Experiment gives Sr2SiO4 (orthorhombic, Pnma) a formation enthalpy of -2305 kJ/mol (298 K). With r2SCAN+D3(BJ)-ATM, we obtain for Sr2SiO4 (Fddd) a ΔH_f of -3.29 eV/atom.